DFT results

## 4H-silicon carbide [P63mc], Ba_{Si} defect, 4H polytype, quasi-cubic (k) Si site, charge -2, no free-carrier scattering, 1e20 defects/cm³, averaged over directions
HSE06 (partly with r²SCAN force constants) + T-matrix and Boltzmann transport results
remark: the same calculation in r2SCAN missed its lab check on dopants that give free carriers; from a small supercell, whose images affect the defect strongly
κ_lat at 300 K with the defects modeled as pure mass disorder: 167 W/(m K)